{"compound": "(2×2)-O_hcp/Ru(0001) at θ_O = 0.25", "system": "surface Ru atom (bonded to 9 Ru, and to Cl of the adsorbate; 1.2 Å below the adsorbate-free surface's top heavy atom; one of 3 alike) beside reacted InCl3 (split into In (on Ru) and 3 × Cl (on Ru)), adsorbate coverage of 0.99 per nm²", "method": "r²SCAN+rVV10", "remark": "other products may be lower", "minimum bond distance r_min(Ru–Ru) [Å]": 2.58, "maximum Ru–Ru bond length [Å]": 2.71, "interatomic distance of the Ru-Cl bond (substrate to adsorbate) [Å]": 2.34}